{"formula": "isolated Ca atom dissolved interstitially in an amorphous Si-rich SiN:H dielectric (H atomic fraction 13%)", "case": "q = 0, average of the lowest-energy sites of the cells", "xc": "r2SCAN+rVV10 on r2SCAN geometries", "remark": "not checked against measurements; the glass is a bond-switching model", "solution energy (against bulk Ca) [eV]": -1.31, "solution energy (against a free Ca atom) [eV]": -3.54}
{"formula": "5-cation-layer free-standing R3 HfO₂(111) slab", "case": "indexed on a 5.1 × 5.1 × 5.1 Å cell, with 2 × (O replaced by NH) on each face per 44 Å² cell, faces named by its polarization as cut", "xc": "one-shot HSE06 on r2SCAN+rVV10 orbitals and geometries", "remark": "not checked against measurements; the film left that phase as it relaxed, and what it became depends on the search; sensitive to the arrangement of H; the k-mesh can miss a band edge", "ionisation energy (polarization's positive face) [eV]": 6.15, "ionisation energy (polarization's negative face) [eV]": 6.15, "electron affinity (polarization's positive face) [eV]": 1.07, "electron affinity (polarization's negative face) [eV]": 1.08, "theoretical band gap (counting any surface states) [eV]": 5.07}
{"formula": "Ru(0001) with no preadsorbed species", "case": "band of the rock of CH3 bonded to N (mixed with the antisymmetric N-C stretch of CH3 bonded to N; the 3rd highest in wavenumber of 4 such; one mode per cell) at the reacting site after the step Hf(NMe2)4 → Hf(NMe2)3* + NMe2*, cell area 1.0 nm²", "xc": "rev-vdW-DF2", "remark": "not checked against measurements; the product may have lower forms", "infrared intensity (per cell, field normal to the surface) [km/mol]": 0.0}
{"formula": "H₃PO₄-induced splitting of Ti(OH)₂F-OTi(OH)₃ (TiO₂ model cluster) at its Ti–O bond under aqueous conditions", "case": "3 extra explicit H2O, [etchant] = 1 M, incoming ligand coordinates to the metal first", "xc": "ωB97M-V/C-PCM//B3LYP-D4", "remark": "this method missed its lab check; the change with temperature is unreliable; the vibrations don't confirm a saddle; the metal has fewer neighbors than in many solids, so may react far more easily than its film; the metal may hold too few waters; ωB97M-V's barriers on metals are below measured ones; forms with a further bridge, which can be much lower, were left out", "log10 of the Eyring rate per bond in s⁻¹ (80 °C, 1 mol/L of etchant)": 3.2, "log10 of the Eyring rate per bond in s⁻¹ (160 °C, 1 mol/L of etchant)": 4.7}